DFT results

| Formula | Case | Functional | Remark | Result |
|---|---|---|---|---|
| 4H-CSi | Co_Si defect, 4H polytype, charge -1, spin 2, on the hexagonal site of Si, about Cs symmetry, nucleus: Co with 4 C at 1.98 to 2.00 Å, part of the defect and with the most spin | PBEsol on HSE06 geometries | not checked against measurements; the ground state is unsure; not a gapped ground state in this method; rough, as it's sensitive to the k-mesh | quadrupolar coupling constant C_Q of ⁵⁹Co 45.4 MHz |
| Ta-doped SnO2 (P42/mnm, 3.12% of Sn sites substituted, 8.6×10²⁰ cm⁻³) | periodic array of neutral dopants, at the undoped r2SCAN lattice, no spin-orbit coupling | TASK on r2SCAN geometries | not checked against measurements | E_F relative to the CB edge (undoped host, equal number of excess electrons, jellium countercharge) 1.040 eV |
| Cu (111), bare | reaction Ru(EtCp)(dmpd) → Ru(EtCp)* + dmpd* (Ru(EtCp)(dmpd) = (2,4-dimethylpentadienyl)(ethylcyclopentadienyl)ruthenium), 0.88 nm² cell | optB88-vdW//r2SCAN+rVV10 | not checked against measurements | ΔE_r for forming the adsorbed products from the non-interacting reactants, with the surface annealed -0.08 eV |
| a-Ta2O5 with a surface OH coverage of 4.7 per nm² | reaction [C4H9O3P]H* + Ru(EtCp)2 → [C4H9O3P]Ru(EtCp)* + EtCpH (Ru(EtCp)2 = bis(ethylcyclopentadienyl)ruthenium) at a full inhibitor layer of butylphosphonic acid (bound by BuPO3H2 + OH* → PC4H10O3* + H2O; 4.7 per nm²), less one molecule per cell,, 1.27 nm² cell, gas at 10 Pa | transition-state theory on HSE06-D3(BJ)//r2SCAN+rVV10 | not checked against measurements; one patch of a glass that a learned potential made; the reference layer relaxed to a lower form; the separated products may be too high; the slab has a lower form; with estimated vibrations | Arrhenius desorption energy E_des of the gaseous product, T = 250 °C 1.14 eV; base-10 logarithm of the product desorption rate constant in s⁻¹ at 250 °C 8.7 |
| TS2 (GeH2(OH)-SGeH3 + HF, Ge–S cleavage, GeS2 cluster model, aq.) | 3 further explicit waters, etchant at 1 mol/L, associative path; at this point: Ge-S breaks and H transfer | ωB97M-V/SMD//B3LYP-D4 | - | Ge–S(leaving group) Wiberg bond index 0.22; IAO partial charge of the central Ge 1.17 e; partial charge on the leaving sulfur from intrinsic atomic orbital analysis -0.58 e |
| monoclinic ZrO2 (P21/c) with uncompensated O vacancies on 3.12% of O sites | stress-free, Zr32O62 cell | r2SCAN+rVV10 | not checked against measurements | relative energy with respect to the ferroelectric Pca2_1 phase -26.6 meV per formula unit |
| clean Cu2O(111) surface | ordered monolayer of the phosphonic acid C10H6F17O3P (R-PO(OH)2 → RPO3H* + H*, R = 1H,1H,2H,2H-perfluorodecyl, H* on a surface anion), 2.15 molecules per nm², 2 per cell | rev-vdW-DF2 | this kind of calculation missed its lab check; such tilts were far too large; a non-stoichiometric surface may be more stable; a proton has passed between the heads, so the equation gives their average form; includes a rearrangement of the surface | mean chain tilt from the substrate normal 59 deg |
| Rh atom inserted into amorphous TaB2 | relaxed from the largest voids, mean over sites | PBEsol on r2SCAN geometries | not checked against measurements; a learned potential made the glass | heat of solution relative to bulk Rh -0.36 eV |